First-principles data

| crystal | system | theory | remark | est. post-escape outward K.E. of O (recoil energy 12.45 eV) [eV] | est. post-escape outward K.E. of O (recoil energy 13.83 eV) [eV] | est. post-escape outward K.E. of O (recoil energy 17.85 eV) [eV] |
|---|---|---|---|---|---|---|
| rearranged form of fluorinated β-Ga2O3(010), with terminal F and bridging F | recoil ejection of O from the surface, velocity given to the O atom at 50° from the outward normal, random unshadowed azimuth, O-Ga bonds to the surface: 3, 1.75 Å beneath the highest atom, 1.37 nm² cell, T = 0 K | r2SCAN molecular dynamics | not checked against measurements | 0.38 | 1.54 | 4.20 |